Calculated properties

PBE+D3(BJ) run on HfTaS₃Se [P3m1], uniaxial [1-100] strain of -0.75% finished: DOS within ~0.2 eV of EF = 0.362 states/eV per atom, strain energy = 0.480 meV/atom, uniaxial stress σ (positive in tension) = -1.029 GPa